{"formula": "Au4In2SnSb(100) slab", "sg": "I4/mmm", "case": "d_slab = 5.6 Å", "xc": "MACE-MPA-0 (machine-learned potential)", "surface energy [J/m2]": 0.33}
{"formula": "TaCoAl2", "sg": "P4/mmm", "case": "neutral Al-on-Co antisite defect (Al_Co), 32-atom cell, chemical potentials of the pure elements", "xc": "optB88-vdW", "remark": "doubtful: it includes the strain energy of another functional's geometry", "formation energy [eV]": 2.13}
{"formula": "Zr3RhGa5", "sg": "P-62m", "xc": "PET-OMat-S (machine-learned potential)", "bulk modulus [GPa]": 118}
{"formula": "CoPtCu2", "sg": "P4mm", "xc": "DFT-r2SCAN", "elastic constant C12 [GPa]": 109.2, "elastic constant C13 [GPa]": 157.0, "elastic constant C33 [GPa]": 204.6, "elastic constant C44 [GPa]": 107.7, "largest spin moment on one atom [μB]": 2.043, "Poisson's ratio (Hill average)": 0.330}
{"formula": "CoPS", "sg": "Pca21", "case": "(100) surface, 10.7 Å film", "xc": "DFT-HSE06", "remark": "doubtful: it includes the strain energy of another functional's geometry", "surface energy [J/m2]": 1.42}
{"formula": "Ti2Mn2Rh2GaAl", "sg": "P-4m2", "case": "neutral Ga vacancy, 32-atom cell, from the pure elements", "xc": "DFT-PBEsol", "formation energy [eV]": 3.45}
{"formula": "TaNi6Cu5(001) slab", "sg": "P2/m", "case": "d_slab = 12.2 Å", "xc": "r2SCAN+rVV10", "surface energy [J/m2]": 2.16}
{"formula": "ZrNi2Al5", "sg": "I4/mmm", "case": "(100) surface, 8.0 Å film", "xc": "SG4", "work function [eV]": 4.35}
{"formula": "Ca2Ag6Zn", "sg": "P-3m1", "case": "Ni-on-Ag substitution (Ni_Ag), substituted fraction x = 1/18", "xc": "DFT-PBEsol", "density of states within about 0.4 eV of the Fermi level [states/eV per atom]": 0.401}
{"formula": "LaRu2Ga3", "sg": "P6/mmm", "case": "neutral La vacancy, 36-atom cell", "xc": "WC", "density of states within about 0.4 eV of the Fermi level [states/eV per atom]": 0.787}
{"formula": "ZrSi2O6", "sg": "C2/c", "xc": "MACE-MPA-0 (machine-learned potential)", "formation energy [eV/atom]": -3.14}
{"formula": "Cs3K2AuAs2", "case": "(11-20) slab, ~9 Å thick, indexed on the ordered crystal's axes, outermost Au replaced by Cu", "xc": "HISS+SOC", "remark": "doubtful: this k-mesh is coarse for a metal", "ionization potential [eV]": 2.37}
{"formula": "Nb2RhS6", "sg": "C2/m", "case": "nanosheet, thickness 1 layer", "xc": "rVV10", "cleavage energy [J/m2]": 0.45}
{"formula": "Sr3AsBi(100) slab", "sg": "Pmmn", "case": "d_slab = 9.6 Å", "xc": "DFT-r2SCAN", "electron affinity [eV]": 3.38}
{"formula": "Ba3BiO", "sg": "Pm-3m", "case": "In-on-Bi substitution (In_Bi), substituted fraction x = 1/8", "xc": "vdW-DF3-opt2", "remark": "doubtful", "density of states within about 0.4 eV of the Fermi level [states/eV per atom]": 0.556}
{"formula": "C7NH3S", "sg": "P1", "xc": "PBEsol+D3(BJ)", "remark": "doubtful: this method may have relaxed the cell to another structure than the given one", "theoretical band gap [eV]": 1.40}